## monoclinic HfO2 in P21/c, Co on Hf's site, charge +1, spin 1, about C1 symmetry, nucleus: Hf with 7 O at 2.03 to 2.24 Å, 3.11 Å from the atom with the most spin
r2SCAN on HSE06 geometries results
remark: hardly checked against measurements for such a metal; a lower, rearranged state exists; the ground state is unsure; the isotropic part lacks core polarization
A<sub>iso</sub>(¹⁷⁷Hf): 3.58 MHz
¹⁷⁷Hf anisotropic hyperfine parameter b (A∥ = a + 2b): 0.51 MHz

## ordered Hf<sub>0.5</sub>Zr<sub>0.5</sub>O<sub>2</sub> in Pc, vacancy on the Hf sublattice, polar orthorhombic phase, Hf and Zr in alternate (001) planes, charge -3, spin 1/2, about C1 symmetry, nucleus: Hf with 7 O at 2.02 to 2.24 Å, 2.11 Å from the atom with the most spin
DD-PBE0 on HSE06 geometries results
remark: this charge is never the stable one; the isotropic part lacks core polarization
A<sub>iso</sub>(¹⁷⁷Hf): -20.4 MHz
¹⁷⁷Hf anisotropic hyperfine parameter b (A∥ = a + 2b): 1.08 MHz

## HfSiO<sub>4</sub> (hafnium orthosilicate) in I4<sub>1</sub>/amd, vacancy on the Si sublattice, charge -2, spin 1, about C2 symmetry, nucleus: Hf with 8 O at 1.93 to 2.37 Å, 4.42 Å from the atom with the most spin, mean of 2 alike
HSE06 results
remark: this charge is never the stable one; the isotropic part lacks core polarization
A<sub>iso</sub>(¹⁷⁷Hf): 2.97 MHz
¹⁷⁷Hf anisotropic hyperfine parameter b (A∥ = a + 2b): 0.37 MHz